With DFT-PBEsol, we obtain for hexagonal cadmium selenide (+1.6% (11-20) biaxial strain) an out-of-plane strain normal to (11-20) of -1.734 %.